DFT results

DFT-r2SCAN run on HfPd4Pt4 in I4/mmm finished: CIELAB lightness L* = 81, color coordinate a* = 1, b* coordinate in CIELAB colour space = 3, C* = 4
DFT-r2SCAN run on SrRhAsF in P4/nmm finished: CIELAB lightness L* = 66, color coordinate a* = -11, b* coordinate in CIELAB colour space = 5, C* = 12